Relaxed structures from a DFT study of Hf(CH3O)(MeCp)2(CH2) adsorbed on Hf/N-terminated HfN(100)

They can include metastable forms and reference structures, such as a clean host or a free molecule. Learned potentials proposed many of the starting structures, and made any amorphous part.

A slab (C14H19Hf61N60O), relaxed in rev-vdW-DF2 with the first 60 atoms held:
155
Lattice="13.205 0 0 -6.2141 11.6514 0 0 0 27.5" pbc="T T F"
N 0.01 0 6
Hf 8.166 0.388 6
N 3.117 0.777 6
Hf 11.273 1.165 6
N 6.224 1.554 6
Hf 1.175 1.942 6
N 9.331 2.33 6
Hf 4.282 2.719 6
N -0.767 3.107 6
Hf 7.389 3.495 6
N 2.34 3.884 6
Hf 10.496 4.272 6
N 5.447 4.661 6
Hf 0.398 5.049 6
N 8.554 5.437 6
Hf 3.505 5.826 6
N -1.544 6.214 6
Hf 6.613 6.603 6
N 1.563 6.991 6
Hf -3.485 7.379 6
N 4.671 7.768 6
Hf -0.378 8.156 6
N 7.778 8.544 6
Hf 2.729 8.933 6
N -2.32 9.321 6
Hf 5.836 9.71 6
N 0.787 10.098 6
Hf -4.262 10.486 6
N 3.894 10.875 6
Hf -1.155 11.263 6
Hf 0.01 0 8.265
N 8.166 0.388 8.265
Hf 3.117 0.777 8.265
N 11.273 1.165 8.265
Hf 6.224 1.554 8.265
N 1.175 1.942 8.265
Hf 9.331 2.33 8.265
N 4.282 2.719 8.265
Hf -0.767 3.107 8.265
N 7.389 3.495 8.265
Hf 2.34 3.884 8.265
N 10.496 4.272 8.265
Hf 5.447 4.661 8.265
N 0.398 5.049 8.265
Hf 8.554 5.437 8.265
N 3.505 5.826 8.265
Hf -1.544 6.214 8.265
N 6.613 6.603 8.265
Hf 1.563 6.991 8.265
N -3.485 7.379 8.265
Hf 4.671 7.768 8.265
N -0.378 8.156 8.265
Hf 7.778 8.544 8.265
N 2.729 8.933 8.265
Hf -2.32 9.321 8.265
N 5.836 9.71 8.265
Hf 0.787 10.098 8.265
N -4.262 10.486 8.265
Hf 3.894 10.875 8.265
N -1.155 11.263 8.265
Hf 8.167 0.386 10.534
Hf 11.271 1.159 10.535
Hf 1.176 1.944 10.528
Hf 4.281 2.719 10.528
Hf 7.391 3.501 10.533
Hf 10.494 4.273 10.533
Hf 0.403 5.046 10.528
Hf 3.515 5.841 10.535
Hf 6.617 6.63 10.544
Hf -3.509 7.384 10.533
Hf -0.379 8.155 10.531
Hf 2.745 8.929 10.533
Hf 5.845 9.685 10.543
Hf -4.276 10.466 10.528
Hf -1.158 11.264 10.526
N 3.11 0.767 10.574
N 6.225 1.556 10.57
N 9.33 2.33 10.561
N -0.768 3.106 10.569
N 2.347 3.891 10.569
N 5.45 4.67 10.568
N 8.55 5.443 10.55
N -1.55 6.217 10.572
N 1.566 6.993 10.56
N 4.673 7.768 10.588
N 7.78 8.546 10.591
N -2.325 9.318 10.573
N 0.79 10.094 10.566
N 3.901 10.867 10.551
N -6.205 11.644 10.567
Hf 0.009 0.009 12.707
Hf 3.122 0.785 12.72
Hf 6.223 1.549 12.723
Hf 9.332 2.329 12.71
Hf -0.766 3.109 12.724
Hf 2.335 3.879 12.72
Hf 5.444 4.652 12.709
Hf 8.558 5.429 12.719
Hf -1.535 6.21 12.715
Hf 1.559 6.989 12.709
Hf -2.319 9.319 12.719
Hf 0.776 10.1 12.712
Hf 3.885 10.885 12.715
N 7.386 3.489 12.847
N 3.504 5.822 12.842
N 6.614 6.588 12.842
N -3.472 7.372 12.811
N 2.719 8.935 12.822
N 5.836 9.724 12.84
N -4.259 10.499 12.805
N 8.161 0.387 12.859
N 11.273 1.168 12.862
N 1.177 1.942 12.856
N 4.281 2.716 12.856
N 10.498 4.272 12.858
N 0.4 5.047 12.86
Hf 4.679 7.769 12.855
N -0.381 8.155 12.857
Hf 7.763 8.541 12.936
N -1.161 11.262 12.856
H 8.008 4.571 15.001
H 3.537 9.952 14.978
H 9.005 6.112 15.073
H 2.543 7.846 15.139
O 4.627 7.842 15.101
H 10.096 0.077 15.208
C 8.03 8.614 15.3
H -4.769 9.64 15.324
H 8.898 7.936 15.379
H 6.587 11.315 15.471
C 8.485 5.323 15.659
H 3.315 6.307 15.661
C 3.4 7.407 15.69
C 3.714 10.761 15.719
H 5.531 5.129 15.803
H 9.28 4.793 16.206
H 2.776 10.864 16.284
C 6.223 10.793 16.357
Hf 6.262 8.228 16.454
C 6.077 5.667 16.58
C 7.473 5.898 16.595
C 4.875 10.442 16.603
H 3.317 7.746 16.736
C 7.015 10.409 17.472
H -5.122 10.569 17.583
C 5.506 6.232 17.753
C 7.766 6.641 17.774
C 4.838 9.776 17.858
H 4.464 6.177 18.053
H 8.756 6.978 18.075
H 3.943 9.404 18.355
C 6.156 9.788 18.406
C 6.564 6.814 18.501
H 6.443 9.434 19.39
H 6.468 7.274 19.479

A slab (C14H19Hf61N60O), relaxed in rev-vdW-DF2 with the first 60 atoms held:
155
Lattice="13.205 0 0 -6.2141 11.6514 0 0 0 27.5" pbc="T T F"
N 0.01 0 6
Hf 8.166 0.388 6
N 3.117 0.777 6
Hf 11.273 1.165 6
N 6.224 1.554 6
Hf 1.175 1.942 6
N 9.331 2.33 6
Hf 4.282 2.719 6
N -0.767 3.107 6
Hf 7.389 3.495 6
N 2.34 3.884 6
Hf 10.496 4.272 6
N 5.447 4.661 6
Hf 0.398 5.049 6
N 8.554 5.437 6
Hf 3.505 5.826 6
N -1.544 6.214 6
Hf 6.613 6.603 6
N 1.563 6.991 6
Hf -3.485 7.379 6
N 4.671 7.768 6
Hf -0.378 8.156 6
N 7.778 8.544 6
Hf 2.729 8.933 6
N -2.32 9.321 6
Hf 5.836 9.71 6
N 0.787 10.098 6
Hf -4.262 10.486 6
N 3.894 10.875 6
Hf -1.155 11.263 6
Hf 0.01 0 8.265
N 8.166 0.388 8.265
Hf 3.117 0.777 8.265
N 11.273 1.165 8.265
Hf 6.224 1.554 8.265
N 1.175 1.942 8.265
Hf 9.331 2.33 8.265
N 4.282 2.719 8.265
Hf -0.767 3.107 8.265
N 7.389 3.495 8.265
Hf 2.34 3.884 8.265
N 10.496 4.272 8.265
Hf 5.447 4.661 8.265
N 0.398 5.049 8.265
Hf 8.554 5.437 8.265
N 3.505 5.826 8.265
Hf -1.544 6.214 8.265
N 6.613 6.603 8.265
Hf 1.563 6.991 8.265
N -3.485 7.379 8.265
Hf 4.671 7.768 8.265
N -0.378 8.156 8.265
Hf 7.778 8.544 8.265
N 2.729 8.933 8.265
Hf -2.32 9.321 8.265
N 5.836 9.71 8.265
Hf 0.787 10.098 8.265
N -4.262 10.486 8.265
Hf 3.894 10.875 8.265
N -1.155 11.263 8.265
Hf 8.164 0.389 10.527
Hf 11.276 1.164 10.534
Hf 1.172 1.936 10.535
Hf 4.281 2.721 10.529
Hf 7.392 3.502 10.534
Hf 10.488 4.276 10.533
Hf 0.402 5.047 10.529
N 8.559 5.449 10.549
Hf 3.507 5.824 10.527
Hf 6.628 6.614 10.539
Hf -3.49 7.406 10.546
Hf -0.399 8.168 10.526
Hf 2.726 8.932 10.53
Hf 5.852 9.706 10.536
Hf -4.254 10.462 10.544
Hf -1.169 11.242 10.526
N 3.116 0.769 10.566
N 6.217 1.548 10.576
N 9.331 2.329 10.566
N -0.77 3.109 10.567
N 2.34 3.881 10.565
N 5.452 4.668 10.567
N -1.546 6.219 10.569
N 1.556 6.994 10.573
N 4.676 7.768 10.565
N 7.778 8.546 10.589
N -2.319 9.321 10.589
N 0.782 10.098 10.571
N 3.897 10.871 10.566
N -6.197 11.644 10.551
Hf 0.002 0.011 12.716
Hf 3.115 0.785 12.706
Hf 6.229 1.561 12.722
Hf 9.331 2.326 12.718
Hf -0.767 3.108 12.718
Hf 2.338 3.886 12.721
Hf 5.439 4.656 12.714
Hf 8.556 5.428 12.719
Hf -1.538 6.208 12.708
Hf 1.569 6.986 12.718
Hf 4.66 7.765 12.711
Hf 0.786 10.095 12.718
Hf 3.882 10.877 12.712
N 6.603 6.601 12.836
N -3.479 7.369 12.839
N -0.368 8.145 12.806
N 5.825 9.711 12.829
N -4.261 10.5 12.84
N -1.152 11.277 12.802
N 8.16 0.387 12.855
N 11.267 1.164 12.859
N 1.173 1.946 12.863
N 4.282 2.718 12.855
N 7.386 3.493 12.86
N 10.499 4.27 12.858
N 0.399 5.05 12.855
N 3.505 5.824 12.86
Hf 7.784 8.548 12.856
N 2.724 8.932 12.858
Hf -2.335 9.315 12.937
H 7.896 6.093 14.938
H 6.685 10.751 14.963
H 9.218 4.842 15.125
O 7.754 8.576 15.117
H 0.019 0.873 15.23
H 5.677 8.769 15.211
H -1.201 8.648 15.336
C -2.032 9.371 15.288
H -1.589 10.382 15.306
H 2.742 0.421 15.43
C 8.499 5.495 15.656
H -1.924 6.446 15.741
H 6.313 7.169 15.713
C 6.505 8.256 15.738
C 6.858 11.544 15.72
H 7.788 4.831 16.17
C -3.829 11.561 16.325
H 5.922 11.62 16.293
Hf -3.801 8.998 16.447
C -2.607 6.727 16.543
C 9.231 6.379 16.614
C -5.176 11.22 16.591
H 6.487 8.586 16.789
C -3.025 11.184 17.433
H -1.955 11.339 17.528
C -2.259 7.475 17.701
C 8.708 6.96 17.803
H -1.272 7.867 17.933
C -5.2 10.566 17.853
H 7.687 6.856 18.167
H 7.115 10.207 18.367
C -3.874 10.576 18.384
C -3.427 7.601 18.489
H -3.579 10.229 19.367
H -3.494 8.065 19.467

A slab (C14H19Hf61N60O), relaxed in rev-vdW-DF2 with the first 60 atoms held:
155
Lattice="13.205 0 0 -6.2141 11.6514 0 0 0 27.5" pbc="T T F"
N 0.01 0 6
Hf 8.166 0.388 6
N 3.117 0.777 6
Hf 11.273 1.165 6
N 6.224 1.554 6
Hf 1.175 1.942 6
N 9.331 2.33 6
Hf 4.282 2.719 6
N -0.767 3.107 6
Hf 7.389 3.495 6
N 2.34 3.884 6
Hf 10.496 4.272 6
N 5.447 4.661 6
Hf 0.398 5.049 6
N 8.554 5.437 6
Hf 3.505 5.826 6
N -1.544 6.214 6
Hf 6.613 6.603 6
N 1.563 6.991 6
Hf -3.485 7.379 6
N 4.671 7.768 6
Hf -0.378 8.156 6
N 7.778 8.544 6
Hf 2.729 8.933 6
N -2.32 9.321 6
Hf 5.836 9.71 6
N 0.787 10.098 6
Hf -4.262 10.486 6
N 3.894 10.875 6
Hf -1.155 11.263 6
Hf 0.01 0 8.265
N 8.166 0.388 8.265
Hf 3.117 0.777 8.265
N 11.273 1.165 8.265
Hf 6.224 1.554 8.265
N 1.175 1.942 8.265
Hf 9.331 2.33 8.265
N 4.282 2.719 8.265
Hf -0.767 3.107 8.265
N 7.389 3.495 8.265
Hf 2.34 3.884 8.265
N 10.496 4.272 8.265
Hf 5.447 4.661 8.265
N 0.398 5.049 8.265
Hf 8.554 5.437 8.265
N 3.505 5.826 8.265
Hf -1.544 6.214 8.265
N 6.613 6.603 8.265
Hf 1.563 6.991 8.265
N -3.485 7.379 8.265
Hf 4.671 7.768 8.265
N -0.378 8.156 8.265
Hf 7.778 8.544 8.265
N 2.729 8.933 8.265
Hf -2.32 9.321 8.265
N 5.836 9.71 8.265
Hf 0.787 10.098 8.265
N -4.262 10.486 8.265
Hf 3.894 10.875 8.265
N -1.155 11.263 8.265
Hf 8.17 0.386 10.53
Hf 11.277 1.163 10.528
Hf 1.183 1.956 10.534
Hf 4.281 2.75 10.536
Hf 7.37 3.507 10.525
Hf 10.496 4.271 10.531
Hf 0.415 5.045 10.534
Hf 3.514 5.801 10.543
Hf 6.598 6.581 10.53
Hf -3.488 7.381 10.528
Hf -0.376 8.155 10.536
Hf 2.725 8.927 10.536
Hf 5.836 9.711 10.529
Hf -4.263 10.486 10.529
Hf -1.156 11.262 10.529
N 0.017 0.006 10.57
N 3.121 0.786 10.568
N 6.221 1.559 10.565
N 9.324 2.333 10.573
N -0.764 3.109 10.56
N 2.341 3.885 10.584
N 5.449 4.661 10.59
N 8.551 5.436 10.572
N -1.539 6.211 10.567
N 1.57 6.983 10.553
N 4.669 7.76 10.57
N 7.769 8.535 10.574
N -2.32 9.32 10.566
N 0.786 10.099 10.563
N 3.895 10.871 10.566
Hf 3.118 0.764 12.709
Hf 6.231 1.545 12.703
Hf 9.339 2.325 12.718
Hf -0.774 3.106 12.708
Hf 8.554 5.434 12.719
Hf -1.553 6.218 12.713
Hf 1.558 7.002 12.719
Hf 4.671 7.776 12.711
Hf 7.784 8.551 12.721
Hf -2.319 9.319 12.721
Hf 0.786 10.1 12.717
Hf 3.893 10.878 12.723
Hf -6.21 11.646 12.72
N 1.174 1.935 12.837
N 4.285 2.702 12.827
N 7.401 3.484 12.803
N 0.388 5.051 12.825
N 3.506 5.838 12.839
N 6.614 6.611 12.813
N 8.167 0.39 12.858
N 11.275 1.163 12.861
Hf 2.342 3.883 12.851
N 10.493 4.272 12.858
Hf 5.428 4.654 12.942
N -3.49 7.378 12.856
N -0.382 8.156 12.864
N 2.729 8.937 12.862
N 5.838 9.709 12.857
N -4.262 10.484 12.859
N -1.156 11.265 12.859
H 1.277 6.085 14.997
O 2.266 3.917 15.088
H 1.808 7.819 15.2
H 6.485 3.864 15.264
H 0.198 4.126 15.26
C 5.682 4.619 15.287
H 5.329 1.462 15.361
H 6.167 5.606 15.39
H 0.82 2.449 15.45
C 1.024 3.512 15.669
C 1.52 6.889 15.725
H 4.439 7.306 15.677
H 2.707 1.282 15.915
C 4.85 1.806 16.278
H 0.586 7.104 16.265
Hf 3.92 4.199 16.438
C 3.991 6.761 16.508
C 3.472 1.693 16.573
H 7.516 2.638 16.608
C 2.616 6.462 16.648
H 1.031 3.648 16.762
C 5.516 2.401 17.385
C 6.994 2.547 17.57
C 4.692 6.261 17.639
H 5.759 6.356 17.82
C 3.252 2.258 17.853
C 2.469 5.719 17.853
H 7.4 1.661 18.086
H 7.243 3.431 18.174
H 1.529 5.364 18.27
H 2.303 2.314 18.38
C 4.519 2.689 18.351
C 3.746 5.628 18.479
H 4.71 3.1 19.338
H 3.945 5.186 19.45

A slab (C14H19Hf61N60O), relaxed in rev-vdW-DF2 with the first 60 atoms held:
155
Lattice="13.205 0 0 -6.2141 11.6514 0 0 0 27.5" pbc="T T F"
N 0.01 0 6
Hf 8.166 0.388 6
N 3.117 0.777 6
Hf 11.273 1.165 6
N 6.224 1.554 6
Hf 1.175 1.942 6
N 9.331 2.33 6
Hf 4.282 2.719 6
N -0.767 3.107 6
Hf 7.389 3.495 6
N 2.34 3.884 6
Hf 10.496 4.272 6
N 5.447 4.661 6
Hf 0.398 5.049 6
N 8.554 5.437 6
Hf 3.505 5.826 6
N -1.544 6.214 6
Hf 6.613 6.603 6
N 1.563 6.991 6
Hf -3.485 7.379 6
N 4.671 7.768 6
Hf -0.378 8.156 6
N 7.778 8.544 6
Hf 2.729 8.933 6
N -2.32 9.321 6
Hf 5.836 9.71 6
N 0.787 10.098 6
Hf -4.262 10.486 6
N 3.894 10.875 6
Hf -1.155 11.263 6
Hf 0.01 0 8.265
N 8.166 0.388 8.265
Hf 3.117 0.777 8.265
N 11.273 1.165 8.265
Hf 6.224 1.554 8.265
N 1.175 1.942 8.265
Hf 9.331 2.33 8.265
N 4.282 2.719 8.265
Hf -0.767 3.107 8.265
N 7.389 3.495 8.265
Hf 2.34 3.884 8.265
N 10.496 4.272 8.265
Hf 5.447 4.661 8.265
N 0.398 5.049 8.265
Hf 8.554 5.437 8.265
N 3.505 5.826 8.265
Hf -1.544 6.214 8.265
N 6.613 6.603 8.265
Hf 1.563 6.991 8.265
N -3.485 7.379 8.265
Hf 4.671 7.768 8.265
N -0.378 8.156 8.265
Hf 7.778 8.544 8.265
N 2.729 8.933 8.265
Hf -2.32 9.321 8.265
N 5.836 9.71 8.265
Hf 0.787 10.098 8.265
N -4.262 10.486 8.265
Hf 3.894 10.875 8.265
N -1.155 11.263 8.265
Hf 8.146 0.4 10.526
Hf 11.277 1.163 10.53
Hf 1.178 1.947 10.536
Hf 4.308 2.722 10.543
Hf 7.361 3.481 10.537
Hf 10.497 4.274 10.529
Hf 0.4 5.047 10.536
Hf 3.516 5.813 10.534
Hf 6.604 6.588 10.535
Hf -3.486 7.38 10.529
Hf -0.381 8.157 10.528
Hf 2.729 8.933 10.531
Hf 5.839 9.707 10.528
Hf -4.264 10.485 10.53
Hf -1.143 11.285 10.529
N 0.013 0.001 10.566
N 3.122 0.782 10.57
N 6.224 1.551 10.589
N 9.325 2.33 10.566
N -0.768 3.107 10.563
N 2.35 3.882 10.553
N 5.446 4.659 10.585
N 8.547 5.429 10.568
N -1.543 6.215 10.566
N 1.568 6.988 10.567
N 4.67 7.764 10.56
N 7.775 8.535 10.57
N -2.316 9.332 10.574
N 0.786 10.101 10.572
N 3.888 10.879 10.574
Hf 3.109 0.773 12.711
Hf 9.341 2.328 12.704
Hf -0.769 3.107 12.716
Hf 2.327 3.884 12.718
Hf 8.566 5.442 12.71
Hf -1.542 6.214 12.721
Hf 1.555 6.998 12.713
Hf 4.669 7.774 12.709
Hf 7.779 8.551 12.72
Hf -2.324 9.312 12.721
Hf 0.789 10.1 12.719
Hf 3.901 10.87 12.718
Hf -6.207 11.65 12.722
N 8.181 0.384 12.804
N 4.271 2.712 12.839
N 7.405 3.5 12.83
N 3.497 5.834 12.824
N 6.617 6.606 12.839
N -1.163 11.257 12.811
N 11.272 1.164 12.857
Hf 6.22 1.572 12.94
N 1.171 1.94 12.862
N 10.495 4.272 12.859
Hf 5.448 4.658 12.852
N 0.396 5.053 12.864
N -3.484 7.38 12.859
N -0.38 8.161 12.856
N 2.727 8.936 12.858
N 5.838 9.709 12.861
N -4.261 10.485 12.857
H 2.995 4.575 15.003
O 5.37 4.7 15.089
H 1.69 3.316 15.207
H 4.276 6.47 15.203
H 7.4 0.986 15.278
C 6.359 1.347 15.286
H 5.707 0.46 15.375
H 8.973 2.974 15.434
H 6.037 6.633 15.538
H 3.374 1.214 15.622
C 2.394 3.989 15.731
C 5.153 5.985 15.675
H 7.972 5.444 15.809
C 8.44 3.317 16.32
H 1.784 4.72 16.281
Hf 5.887 3.098 16.435
C 3.65 1.843 16.468
C 7.929 4.619 16.52
C 3.277 3.196 16.641
H 8.835 0.582 16.818
H 4.942 5.901 16.754
C 8.171 2.528 17.473
C 4.414 1.425 17.592
C 8.666 1.142 17.748
H 4.822 0.431 17.751
C 7.299 4.65 17.79
C 3.865 3.641 17.858
H 9.623 1.181 18.294
H 3.742 4.628 18.3
H 6.822 5.51 18.254
H 7.955 0.571 18.361
C 7.46 3.36 18.376
C 4.536 2.536 18.459
H 5.013 2.537 19.433
H 7.154 3.073 19.378
